First-principles data

| formula | system | method | remark | result |
|---|---|---|---|---|
| a-HfO₂ (6.7 OH/nm²) | reaction Si3H8 → SiH(SiH3)2* + H*, 1.19 nm² cell, gas at 10 Pa | transition-state theory on optB88-vdW//r2SCAN+rVV10 | r2SCAN+rVV10 missed its lab check on sticking probabilities; one patch of a glass that a learned potential made; the product can fall back, so it assumes a further step that takes 1 s; with estimated vibrations | log₁₀ of the net reaction rate per surface site (s⁻¹) at 150 °C, side reactions ignored -17.6; log₁₀ of the net reaction rate per surface site (s⁻¹) at 250 °C, side reactions ignored -17.1; log₁₀ of the net reaction rate per surface site (s⁻¹) at 350 °C, side reactions ignored -16.7; log₁₀ of the net reaction rate per surface site (s⁻¹) at 450 °C, side reactions ignored -16.5 |
| (111)-oriented TiN terminated by a full monolayer of NH instead of the next plane of nitrogen | reaction Ru(tmm)(CO)3 → Ru(tmm)(CO)2* + CO (Ru(tmm)(CO)3 = tricarbonyl(trimethylenemethane)ruthenium), 0.93 nm² cell, gas at 10 Pa | transition-state theory on optB88-vdW//r2SCAN+rVV10 | r2SCAN+rVV10 missed its lab check on sticking probabilities; a product has no bond to the surface, and might desorb | log₁₀ of the net reaction rate per surface site (s⁻¹) at 150 °C, side reactions ignored -11.1; log₁₀ of the net reaction rate per surface site (s⁻¹) at 250 °C, side reactions ignored -8.7; log₁₀ of the net reaction rate per surface site (s⁻¹) at 350 °C, side reactions ignored -7.1; log₁₀ of the net reaction rate per surface site (s⁻¹) at 450 °C, side reactions ignored -5.9 |
| a-SiO₂ (4.1 OH/nm²) | reaction O-[C5H10F3Si]* + Ru(EtCp)2 → O-Ru(EtCp)* + [C5H10F3Si]EtCp (Ru(EtCp)2 = bis(ethylcyclopentadienyl)ruthenium) at a full inhibitor layer of (dimethylamino)dimethyl(3,3,3-trifluoropropyl)silane (bound by SiMe2(C2H4CF3)(NMe2) + H* → SiC5H10F3* + C2H7N; 2.1 per nm²), less one molecule per cell,, 1.45 nm² cell, gas at 10 Pa | transition-state theory on HSE06-D3(BJ)//r2SCAN+rVV10 | not checked against measurements; a higher saddle may lie on the way; an unconfirmed saddle; one patch of a glass that a learned potential made; the separated products may be too high; the slab has a lower form; with estimated vibrations | log₁₀ of the net reaction rate per surface site (s⁻¹) at 150 °C, side reactions ignored -39.3; log₁₀ of the net reaction rate per surface site (s⁻¹) at 250 °C, side reactions ignored -32.4; log₁₀ of the net reaction rate per surface site (s⁻¹) at 350 °C, side reactions ignored -27.7 |
| clean (0001) surface of ruthenium | reaction Hf(NMe2)4 → C8H23HfN4* + H* (by C-H scission; Hf(NMe2)4 = tetrakis(dimethylamido)hafnium) at a full inhibitor layer of butyltrihydroxysilane (bound by Si(nBu)(OH)3 → SiC4H11O3* + ½ H2; 5.1 per nm²), less one molecule per cell,, 1.57 nm² cell, gas at 10 Pa | transition-state theory on r2SCAN+rVV10 | not checked against measurements; from a constrained structure, not a true saddle; the final products' energy is unknown; the reference layer relaxed to a lower form; with estimated vibrations | log₁₀ of the net reaction rate per surface site (s⁻¹) at 150 °C, side reactions ignored -24.7; log₁₀ of the net reaction rate per surface site (s⁻¹) at 250 °C, side reactions ignored -21.3; log₁₀ of the net reaction rate per surface site (s⁻¹) at 350 °C, side reactions ignored -18.9 |
| clean (111) surface of copper | reaction Ru(chd)(CO)3 → Ru(CO)3* + chd* (Ru(chd)(CO)3 = tricarbonyl(1,3-cyclohexadiene)ruthenium) at a full inhibitor layer of 3-hexyne (bound by hexyne → C6H9* + ½ H2; 2.7 per nm²), less one molecule per cell,, 1.48 nm² cell, gas at 10 Pa | transition-state theory on rev-vdW-DF2//r2SCAN+rVV10 | not checked against measurements; a by-product's leaving isn't counted; from a constrained structure, not a true saddle; the inhibitors move aside, over an unknown barrier; the product can fall back, so it assumes a further step that takes 1 s; the top may be a constrained point on the way into the layer; with estimated vibrations | log₁₀ of the net reaction rate per surface site (s⁻¹) at 150 °C, side reactions ignored -5.0; log₁₀ of the net reaction rate per surface site (s⁻¹) at 250 °C, side reactions ignored -6.5; log₁₀ of the net reaction rate per surface site (s⁻¹) at 350 °C, side reactions ignored -7.5 |
| clean (110) surface of tungsten | reaction Hf(NMe2)4 → C8H23HfN4* + H* (by C-H scission; Hf(NMe2)4 = tetrakis(dimethylamido)hafnium) at a full inhibitor layer of dichlorodimethylsilane (bound by SiMe2Cl2 → SiC2H6* + 2 Cl*; 2.0 per nm²), less one molecule per cell,, 1.48 nm² cell, gas at 10 Pa | transition-state theory on rev-vdW-DF2//r2SCAN+rVV10 | not checked against measurements; assumes that the H is carried off; with estimated vibrations | log₁₀ of the net reaction rate per surface site (s⁻¹) at 150 °C, side reactions ignored 0.3; log₁₀ of the net reaction rate per surface site (s⁻¹) at 250 °C, side reactions ignored -1.0; log₁₀ of the net reaction rate per surface site (s⁻¹) at 350 °C, side reactions ignored -1.9 |